With LDA, we obtain for HfSeHBr (space group R3m) an elastic modulus C13 of 13.19 GPa, an elastic modulus C33 of 54.41 GPa, an elastic modulus C44 of 14.45 GPa and a Poisson's ratio (Hill) of 0.238.